DFT results

AsRb2SbSr2 (P4mm); HSE06; computed smallest direct gap: 1.677 eV